DFT results

We ran r²SCAN on NiGd (#63) and found that its elastic constant C44 is 32.2 GPa, its elastic constant C55 is 23.7 GPa and its elastic constant C66 is 23.4 GPa.

We ran r2SCAN+rVV10 on IrSr3 (#63) and found that its elastic constant C44 is 9.7 GPa, its elastic constant C55 is 18.2 GPa and its elastic constant C66 is 15.7 GPa.

We ran r2SCAN+rVV10 on SnCs2As2 (#72) (remark: elastically unstable) and found that its elastic constant C11 is 30.6 GPa, its elastic constant C12 is 13.8 GPa, its elastic constant C13 is 9.1 GPa, its elastic constant C22 is 35.8 GPa, its elastic constant C23 is 5.5 GPa and its elastic constant C33 is 54.6 GPa.

We ran r2SCAN+rVV10 on Sr2SiTe2Se2 (#11) and found that its elastic constant C46 is -2.1 GPa.

When Pd3RhTe6 (R3) is calculated with r²SCAN, the elastic constant C15 is 0.7 GPa.

We ran r²SCAN on Sc2Zn3Sn3 (Pmmm) and found that its elastic constant C11 is 117 GPa, its elastic constant C12 is 58.7 GPa, its elastic constant C13 is 54.8 GPa, its elastic constant C22 is 110 GPa, its elastic constant C23 is 46.3 GPa and its elastic constant C33 is 127 GPa.

We ran r²SCAN on CrSbSe (#198) and found that its elastic constant C11 is 155 GPa, its elastic constant C12 is 34.7 GPa and its elastic constant C44 is 44.0 GPa.

When SnO2 (tin dioxide) (#87) is calculated with r²SCAN, the elastic constant C11 is 118 GPa, the elastic constant C12 is 102 GPa, the elastic constant C13 is 70.3 GPa, the elastic constant C33 is 310 GPa, the elastic constant C44 is 63.2 GPa and the elastic constant C66 is 29.3 GPa.